According to r²SCANh, rhombohedral LaYO3 (lanthanum yttrium oxide) [R-3, rhombohedral] has a calculated E_gap of 5.32 eV.

According to TASK, triclinic BaAg2SnTe2SSe [P1, triclinic] has a calculated E_gap of 0.82 eV.